DFT results

* gaseous AlH(SiH3), name: hydrido(silyl)aluminium: r2SCAN-D4//ωB97X-D3(BJ) (remark: not checked against measurements) vertical ionization energy 7.57 eV, adiabatic ionization potential 6.80 eV, vertical electron affinity EA_v 0.86 eV, adiabatic electron affinity (AEA) 1.36 eV, anion VDE 1.73 eV